Simulation summary

DFT (r2SCAN) gives Ga4Pd6La in P-6m2 a spectral extent of optical hyperbolicity of 0.00 eV and a mean imaginary part of the interband dielectric function from 800 to 2500 nm of 40.
DFT (r2SCAN) gives SnPd2Y2 in C2/c a spectral extent of optical hyperbolicity of 0.00 eV and a mean imaginary part of the interband dielectric function from 800 to 2500 nm of 40.
DFT (r2SCAN) gives AlPd5Y in P4/mmm a spectral extent of optical hyperbolicity of 0.00 eV and a mean imaginary part of the interband dielectric function from 800 to 2500 nm of 20.
DFT (r2SCAN) predicts that Ta6C5 in C2/m has a spectral extent of optical hyperbolicity of 0.00 eV and a mean imaginary part of the interband dielectric function from 800 to 2500 nm of 42.
DFT (r2SCAN) predicts that Al4IrNiY2 in Amm2 has a spectral extent of optical hyperbolicity of 0.00 eV and a mean imaginary part of the interband dielectric function from 800 to 2500 nm of 28.
DFT (r2SCAN) predicts that GaZn3Ir2Ca2 in Cm has a spectral extent of optical hyperbolicity of 0.00 eV and a mean imaginary part of the interband dielectric function from 800 to 2500 nm of 38.
DFT (r2SCAN) predicts that Al3Ga6Zn2 in R-3m has a spectral extent of optical hyperbolicity of 0.00 eV and a mean imaginary part of the interband dielectric function from 800 to 2500 nm of 114.
DFT (r2SCAN) predicts that La8NiAg2 in C2/m has a spectral extent of optical hyperbolicity of 0.00 eV and a mean imaginary part of the interband dielectric function from 800 to 2500 nm of 56.
DFT (r2SCAN) predicts that Ga2ZnMg2 in Amm2 has a spectral extent of optical hyperbolicity of 0.00 eV and a mean imaginary part of the interband dielectric function from 800 to 2500 nm of 40.
DFT (r2SCAN) gives Zn2Rh5Hf in I4/mmm a spectral extent of optical hyperbolicity of 0.00 eV and a mean imaginary part of the interband dielectric function from 800 to 2500 nm of 50.
DFT (r2SCAN) gives Ni6Nb3Ta4 in R-3m a spectral extent of optical hyperbolicity of 0.00 eV and a mean imaginary part of the interband dielectric function from 800 to 2500 nm of 68.
DFT (r2SCAN) predicts that NbTaMg2N4 in P2/m has a spectral extent of optical hyperbolicity of 0.87 eV and a mean imaginary part of the interband dielectric function from 800 to 2500 nm of 0.78.
DFT (r2SCAN) predicts that BiAu2Mg3 in P4/mmm has a spectral extent of optical hyperbolicity of 0.00 eV and a mean imaginary part of the interband dielectric function from 800 to 2500 nm of 40.
DFT (r2SCAN) gives Ga3Ni4 in R-3 a spectral extent of optical hyperbolicity of 0.00 eV and a mean imaginary part of the interband dielectric function from 800 to 2500 nm of 24.
DFT (r2SCAN) gives Cu3La2Ge in Fmmm a spectral extent of optical hyperbolicity of 0.00 eV and a mean imaginary part of the interband dielectric function from 800 to 2500 nm of 40.
DFT (r2SCAN) predicts that Fe5As in Cmmm has a spectral extent of optical hyperbolicity of 0.00 eV and a mean imaginary part of the interband dielectric function from 800 to 2500 nm of 38.
DFT (r2SCAN) predicts that In2RhMg2 in I41/amd has a spectral extent of optical hyperbolicity of 0.00 eV and a mean imaginary part of the interband dielectric function from 800 to 2500 nm of 30.
r2SCAN+rVV10 gives PdTe4 in Pmna a spectral extent of optical hyperbolicity of 0.00 eV and a mean imaginary part of the interband dielectric function from 800 to 2500 nm of 44.
DFT (r2SCAN) gives rhombohedral B13C2 a spectral extent of optical hyperbolicity of 0.05 eV and a mean imaginary part of the interband dielectric function from 800 to 2500 nm of 8.2.
DFT (r2SCAN) gives Sn2Ni3La in P-62m a spectral extent of optical hyperbolicity of 0.00 eV and a mean imaginary part of the interband dielectric function from 800 to 2500 nm of 39.
DFT (r2SCAN) gives Ag5Se2S in Imm2 a spectral extent of optical hyperbolicity of 0.00 eV and a mean imaginary part of the interband dielectric function from 800 to 2500 nm of 6.8.
DFT (r2SCAN) gives Ir2AgSn4 in R-3m a spectral extent of optical hyperbolicity of 0.00 eV and a mean imaginary part of the interband dielectric function from 800 to 2500 nm of 30.
DFT (r2SCAN) gives HfNbB4 in P6/mmm a spectral extent of optical hyperbolicity of 0.00 eV and a mean imaginary part of the interband dielectric function from 800 to 2500 nm of 26.
DFT (r2SCAN) gives Y2MnIr3 in R-3m a spectral extent of optical hyperbolicity of 0.00 eV and a mean imaginary part of the interband dielectric function from 800 to 2500 nm of 47.
DFT (r2SCAN) gives BaY(BO3)2 in R-3 a spectral extent of optical hyperbolicity of 0.03 eV and a mean imaginary part of the interband dielectric function from 800 to 2500 nm of 2.1.
DFT (r2SCAN) gives AgPt2Ca3 in Cmmm a spectral extent of optical hyperbolicity of 0.00 eV and a mean imaginary part of the interband dielectric function from 800 to 2500 nm of 29.
DFT (r2SCAN) gives GaPt5Si in P4/mmm a spectral extent of optical hyperbolicity of 0.00 eV and a mean imaginary part of the interband dielectric function from 800 to 2500 nm of 28.
DFT (r2SCAN) predicts that PtCuZn2 in I4/mmm has a spectral extent of optical hyperbolicity of 0.00 eV and a mean imaginary part of the interband dielectric function from 800 to 2500 nm of 28.
DFT (r2SCAN) gives TaTi2HfN4 in P2/m a spectral extent of optical hyperbolicity of 0.00 eV and a mean imaginary part of the interband dielectric function from 800 to 2500 nm of 14.
DFT (r2SCAN) gives Pd9Sc2Sr in R-3m a spectral extent of optical hyperbolicity of 0.00 eV and a mean imaginary part of the interband dielectric function from 800 to 2500 nm of 42.
DFT (r2SCAN) gives CaAg2ZnIn in Imm2 a spectral extent of optical hyperbolicity of 0.00 eV and a mean imaginary part of the interband dielectric function from 800 to 2500 nm of 32.
DFT (r2SCAN) gives GaAgBa2 in P4/mmm a spectral extent of optical hyperbolicity of 0.00 eV and a mean imaginary part of the interband dielectric function from 800 to 2500 nm of 33.